First-principles data

crystal, space group, method, remark, heat of formation [eV/atom]
Rh2ZnGe, Fm-3m, r²SCAN, -, -0.5
Re2MoS4SeTe, Cm, HSE06+D3(BJ), doubtful: it includes the strain energy of another functional's geometry, -0.6
Cs2SnCl3I, I4mm, GGA-PBEsol, -, -1.6
rhombohedral InGa5ScSb7, "R3m, no. 160", GAM, -, -0.1
trigonal TaSi2C3, "P3m1, no. 156", GGA-PBEsol, -, 0.0
trigonal ordered LiBa0.5Ca0.5P, "P-3m1, no. 164", optB88-vdW, -, -1.2
trigonal ordered HfTa0.5Nb0.5N2, "P3m1, no. 156", OFR2, doubtful: it includes the strain energy of another functional's geometry, -1.6
monoclinic PdSnS4, "C2/m, no. 12", r2SCAN+SOC, doubtful: it includes the strain energy of another functional's geometry, -0.4